{"formula": "α-cristobalite SiO₂(101) surface with 4.9 single silanol groups per nm²", "case": "Cl atom (in Cl3H2HfO3Zr; bonded to Hf; accepting an H bond from O; one of 3 alike) of the adsorbed product of the step Zr-O-H* + HfCl4 → Zr-O-HfCl3* + HCl (earlier: ZrCl4 binds at O-H and loses Cl as HCl, then H2O replaces the grafted group's Cl with OH, releasing HCl (three times)), areal coverage of 0.61 per square nanometer", "xc": "HSE06 ΔSCF on r²SCAN+rVV10 geometries", "remark": "its lab check passed, but had no case like this; the product may have lower forms", "BE(Cl 2p3/2) relative to E_vac of the surface prior to adsorption (single-line experimental calibration) [eV]": 204.74}
{"formula": "Si(100)-(2×1) with the dangling bond of every dimer atom saturated by one H", "case": "Cl atom (bonded to Si of the surface) of reacted SOCl2 (split into ClOS (on Si) and Cl (on Si)), areal coverage of 0.85 per square nanometer", "xc": "PBEsol ΔSCF on r²SCAN+rVV10 geometries", "remark": "its lab check passed, but had no case like this; other products may be lower", "BE(Cl 2p3/2) relative to E_vac of the surface prior to adsorption (single-line experimental calibration) [eV]": 203.95}
{"formula": "Ru(0001)-(2×2) with 0.25 ML of O in hcp sites", "case": "Cl atom (bonded to 3 Ru of the surface) of reacted SOCl2 (split into OS (on Ru) and 2 × Cl (on Ru)), areal coverage of 0.99 per square nanometer", "xc": "PBEsol ΔSCF on r²SCAN+rVV10 geometries", "remark": "other products may be lower", "Cl 2p3/2 BE (vs. EF, one-point calibration to experiment) [eV]": 198.57}
{"formula": "clean Ir(111) surface", "case": "Cl atom (in BCl2; bonded to B, and to Ir of the surface) of reacted BCl3 (split into BCl2 (on Ir) and Cl (on Ir)), areal coverage of 0.98 per square nanometer", "xc": "RPBE ΔSCF on r²SCAN+rVV10 geometries", "remark": "its lab check passed, but had no case like this; other products may be lower", "Cl 2p3/2 BE (vs. EF, one-point calibration to experiment) [eV]": 199.20}
{"formula": "hydroxylated α-Al₂O₃(0001) (15.3 bridging OH/nm²)", "case": "Cl atom (bonded to Sn; accepting an H bond from O; one of 4 alike) of intact adsorbed SnCl4, areal coverage of 0.73 per square nanometer", "xc": "PBEsol ΔSCF on r²SCAN+rVV10 geometries", "remark": "its lab check passed, but had no case like this; a bond of the surface opens", "BE(Cl 2p3/2) relative to E_vac of the surface prior to adsorption (single-line experimental calibration) [eV]": 203.43}